DFT results

r2SCAN+rVV10 gives the monoclinic P21/c phase of Hf$_{0.5}$Zr$_{0.5}$O$_{2}$ with 3.12 cat.% Ge and an uncompensated O-vacancy site fraction of 1.56% (stress-free, one quasi-random Zr16Hf15GeO63 cell) an effective coordination number of Ge of 3.0, a mean bond length of Ge of 1.964 Å, an effective coordination number of Hf of 6.7, a mean bond length of Hf of 2.124 Å, an effective coordination number of Zr of 6.6 and a mean bond length of Zr of 2.137 Å.